[TASK on r²SCAN geometries] c-Ge (Fd-3m) at a substitutional Zn doping level of 6.8×10²⁰ cm⁻³ (atomic fraction 1.56%), periodic array of neutral dopants, at the undoped r2SCAN lattice, no spin-orbit coupling, conduction band edge taken at L (remark: not checked against measurements): impurity scattering potential for holes (rms matrix element times cell volume) at q = 0.55 Å⁻¹ and 0.38 eV from the valence band edge = 140 eV Å³
[LAK on r²SCAN geometries] heavily zinc-doped SiGe (F-43m, 1.5×10²¹ dopant atoms/cm³ on 6.25% of the silicon sites), ordered alloy, periodic array of neutral dopants, at the undoped r2SCAN lattice, no spin-orbit coupling (remark: not checked against measurements): impurity scattering potential for holes (rms matrix element times cell volume) at q = 0.80 Å⁻¹ and 0.36 eV from the valence band edge = 190 eV Å³
[r²SCAN] 4H-SiC (P63mc) with Tl on 1.56% of the C sites (7.6×10²⁰ cm⁻³), periodic array of neutral dopants, site beside 4 Si (hexagonal), at the undoped r2SCAN lattice, site symmetry 3m, no spin-orbit coupling (remark: not checked against measurements; another form is close in energy, and other methods may prefer it): impurity scattering potential for holes (rms matrix element times cell volume) at q = 0.59 Å⁻¹ and 0.14 eV from the valence band edge = 110 eV Å³
[r²SCAN] InSb (F-43m) with C on 1.56% of the Sb sites (2.3×10²⁰ cm⁻³), periodic array of neutral dopants, at the undoped r2SCAN+rVV10 lattice, no spin-orbit coupling (remark: not checked against measurements; the doped cell's gap is inverted): impurity scattering potential for holes (rms matrix element times cell volume) at q = 0.42 Å⁻¹ and 0.18 eV from the valence band edge = 13 eV Å³
[HSE06 on r²SCAN geometries] F-43m InAs host with tin incorporated at 3.12% of the arsenic lattice positions (5.6×10²⁰ cm⁻³), periodic array of neutral dopants, at the undoped r2SCAN+rVV10 lattice, no spin-orbit coupling (remark: not checked against measurements): impurity scattering potential for holes (rms matrix element times cell volume) at q = 0.52 Å⁻¹ and 0.24 eV from the valence band edge = 170 eV Å³
[LAK on r²SCAN geometries] F-43m GaSb host with cadmium incorporated at 1.56% of the gallium lattice positions (2.7×10²⁰ cm⁻³), periodic array of neutral dopants, at the undoped r2SCAN+rVV10 lattice, no spin-orbit coupling (remark: not checked against measurements): impurity scattering potential for holes (rms matrix element times cell volume) at q = 0.45 Å⁻¹ and 0.22 eV from the valence band edge = 72 eV Å³
[TASK on r²SCAN geometries] F-43m AlP host with zinc incorporated at 3.12% of the aluminum lattice positions (7.6×10²⁰ cm⁻³), periodic array of neutral dopants, at the undoped r2SCAN lattice, no spin-orbit coupling (remark: not checked against measurements): impurity scattering potential for holes (rms matrix element times cell volume) at q = 0.57 Å⁻¹ and 0.15 eV from the valence band edge = 70 eV Å³
[LAK on r²SCAN geometries] heavily phosphorus-doped ZnTe (F-43m, 1.1×10²¹ dopant atoms/cm³ on 6.25% of the tellurium sites), periodic array of neutral dopants, at the undoped r2SCAN+rVV10 lattice, no spin-orbit coupling (remark: not checked against measurements): impurity scattering potential for holes (rms matrix element times cell volume) at q = 0.73 Å⁻¹ and 0.23 eV from the valence band edge = 29 eV Å³
[LAK on r²SCAN geometries] F-43m CdTe host with nitrogen incorporated at 6.25% of the tellurium lattice positions (9.0×10²⁰ cm⁻³), periodic array of neutral dopants, at the undoped r2SCAN+rVV10 lattice, no spin-orbit coupling (remark: not checked against measurements): impurity scattering potential for holes (rms matrix element times cell volume) at q = 0.68 Å⁻¹ and 0.19 eV from the valence band edge = 31 eV Å³
[TASK on r²SCAN geometries] InP (F-43m) with Mn on 3.12% of the In sites (6.1×10²⁰ cm⁻³), periodic array of neutral dopants, at the undoped r2SCAN+rVV10 lattice, site symmetry -43m, no spin-orbit coupling (remark: not checked against measurements): impurity scattering potential for holes (rms matrix element times cell volume) at q = 0.53 Å⁻¹ and 0.23 eV from the valence band edge = 100 eV Å³
[LAK on r²SCAN geometries] InAlP2 (P-4m2) with Cd on 6.25% of the In sites (6.8×10²⁰ cm⁻³), ordered alloy, periodic array of neutral dopants, at the undoped r2SCAN lattice, no spin-orbit coupling (remark: not checked against measurements): impurity scattering potential for holes (rms matrix element times cell volume) at q = 0.55 Å⁻¹ and 0.19 eV from the valence band edge = 82 eV Å³
[LAK on r²SCAN geometries] GaSb (F-43m) with C on 3.12% of the Sb sites (5.5×10²⁰ cm⁻³), periodic array of neutral dopants, at the undoped r2SCAN+rVV10 lattice, no spin-orbit coupling (remark: not checked against measurements): impurity scattering potential for holes (rms matrix element times cell volume) at q = 0.52 Å⁻¹ and 0.30 eV from the valence band edge = 97 eV Å³
[HSE06 on r²SCAN geometries] heavily magnesium-doped GaSb (F-43m, 1.1×10²¹ dopant atoms/cm³ on 6.25% of the gallium sites), periodic array of neutral dopants, at the undoped r2SCAN+rVV10 lattice, no spin-orbit coupling (remark: not checked against measurements): impurity scattering potential for holes (rms matrix element times cell volume) at q = 0.73 Å⁻¹ and 0.32 eV from the valence band edge = 63 eV Å³
[r²SCAN] heavily cadmium-doped GaSb (F-43m, 1.1×10²¹ dopant atoms/cm³ on 6.25% of the gallium sites), periodic array of neutral dopants, at the undoped r2SCAN+rVV10 lattice, no spin-orbit coupling (remark: not checked against measurements): impurity scattering potential for holes (rms matrix element times cell volume) at q = 0.73 Å⁻¹ and 0.32 eV from the valence band edge = 100 eV Å³
[LAK on r²SCAN geometries] P-4m2 phase of Si3Ge with aluminum substituted for 0.521% of its silicon atoms (1.9×10²⁰ dopants per cm³), ordered alloy, periodic array of neutral dopants, site beside 2 Si and 2 Ge, at the undoped r2SCAN lattice, site symmetry mm2, no spin-orbit coupling (remark: not checked against measurements; another form is close in energy, and other methods may prefer it): impurity scattering potential for holes (rms matrix element times cell volume) at q = 0.40 Å⁻¹ and 0.08 eV from the valence band edge = 240 eV Å³
[TASK on r²SCAN geometries] F-43m BAs host with silicon incorporated at 1.56% of the arsenic lattice positions (5.7×10²⁰ cm⁻³), periodic array of neutral dopants, at the undoped r2SCAN lattice, no spin-orbit coupling (remark: not checked against measurements): impurity scattering potential for holes (rms matrix element times cell volume) at q = 0.57 Å⁻¹ and 0.35 eV from the valence band edge = 27 eV Å³